Computed values

- Si-terminated ZrSi<sub>2</sub>(021) surface with one Si atom at 0.4 Å depth replaced by Ru, axes c < a < b, Ru relaxes off the site: rev-vdW-DF2 shortest Ru–Zr distance 2.90 Å